Simulation summary

K3RbSeTe (R3m) | DFT-r2SCAN (remark: doubtful) | harmonic mean of the directional hole effective masses 2.346 m_0